compound; space group; case; functional; electronic density of states near the Fermi level (within about 0.4 eV) [states/eV per atom]
AuSbTe2; R3m; Pb at the Au position (Pb_Au), 1/7 substitution; GGA-PBE; 0.554
HfMoSi8TiZr; P2; -; GGA-PBEsol; 0.332